Calculations on Al2GeO (I-42d) with HSE06 + SOC yield a conductivity-to-relaxation-time ratio (undoped, a direction, 300 K) of 20 ×10¹⁸ per Ω m s, a conductivity-to-relaxation-time ratio (undoped, a direction, 600 K) of 23 ×10¹⁸ per Ω m s, a conductivity-to-relaxation-time ratio (undoped, a direction, 900 K) of 28 ×10¹⁸ per Ω m s, a σ_cc/τ at zero doping and T = 300 K of 14 ×10¹⁸ per Ω m s, a σ_cc/τ at zero doping and T = 600 K of 17 ×10¹⁸ per Ω m s and a σ_cc/τ at zero doping and T = 900 K of 20 ×10¹⁸ per Ω m s.

With r2SCAN+U, we obtain for Ca2CoReO6 (P21/c) a r.m.s. amplitude of vibration of calcium parallel to the a axis at 298 K of 0.085 Å, a root mean square displacement (RMSD) of Ca along the crystallographic b axis at 298 K of 0.082 Å, an rms displacement of Ca along c at 298 K of 0.087 Å, a r.m.s. amplitude of vibration of cobalt parallel to the a axis at 298 K of 0.073 Å, a root mean square displacement (RMSD) of Co along the crystallographic b axis at 298 K of 0.070 Å and an rms displacement of Co along c at 298 K of 0.068 Å.

With r2SCAN + SOC, we obtain for Ag2CuSbS4 (I-42m, no. 121) (remark: The undoped crystal's own electrons and holes change the coefficient by 10 μV/K or more up to 10¹⁹ per cm³ at 300 K, up to 10²⁰ at 600 K and up to 10²⁰ at 900 K, and the second set's often at heavier doping and lower temperature too. Those values, of which some even have their sign reversed, hang on the gap, and on giving electrons and holes the same relaxation time. r2SCAN usually makes a gap too narrow. HSE06 gives these bands a gap of 0.68 eV) an intrinsic electron or hole concentration at 300 K of 1.3e+18 per cm³, an intrinsic electron or hole concentration at 600 K of 1e+19 per cm³ and an intrinsic electron or hole concentration at 900 K of 4.2e+19 per cm³.

Calculations on SbSeS5 (P1) with r2SCAN and r2SCAN+rVV10 yield a static dielectric constant of 8.